Calculated properties

Q: What does PBEsol give for Sr<sub>2</sub>Sn<sub>2</sub>Bi in Cmmm?
A: The E<sub>form</sub> is -0.65 eV atom⁻¹.

Q: What does OFR2 give for La4GeAsSe2 in P2/m (remark: doubtful: it includes the strain energy of another functional's geometry)?
A: The E<sub>form</sub> is -1.81 eV atom⁻¹.

Q: What does MACE-MPA-0 (machine-learned potential) give for W<sub>2</sub>Mo<sub>2</sub>STe<sub>7</sub> in P3m1 (remark: doubtful: it includes the strain energy of another functional's geometry)?
A: The E<sub>form</sub> is -0.26 eV atom⁻¹.

Q: What does PBEsol give for Zr<sub>4</sub>TaN<sub>4</sub> in I4/m?
A: The E<sub>form</sub> is -1.71 eV atom⁻¹.

Task: estimate the r²SCAN result for Co<sub>3</sub>Cu in Pmmn (remark: doubtful: it includes the strain energy of another functional's geometry).
Answer: E<sub>form</sub> 0.08 eV atom⁻¹

Task: estimate the BEEF-vdW result for Mg<sub>4</sub>PdAg<sub>2</sub> in R-3m.
Answer: E<sub>form</sub> -0.29 eV atom⁻¹

Task: estimate the OFR2 result for Ba3PbO5 in P-43m.
Answer: E<sub>form</sub> -2.13 eV atom⁻¹

Task: estimate the vdW-DF-cx result for Mn4Fe2GaGe in Pmmm (remark: doubtful: it includes the strain energy of another functional's geometry).
Answer: E<sub>form</sub> -0.02 eV atom⁻¹

Q: What does r²SCAN give for In<sub>3</sub>Ga<sub>5</sub>P<sub>5</sub>As<sub>3</sub> in Pmm2?
A: The E<sub>form</sub> is -0.42 eV atom⁻¹.

Task: estimate the PBEsol result for La2CoAlO6 in R-3.
Answer: E<sub>form</sub> -2.86 eV atom⁻¹

Q: What does r²SCAN give for RuRh<sub>2</sub>Al<sub>3</sub> in P4/mmm?
A: The E<sub>form</sub> is -1.06 eV atom⁻¹.

Task: estimate the MS2 result for SiSb3 in R-3m.
Answer: E<sub>form</sub> 0.24 eV atom⁻¹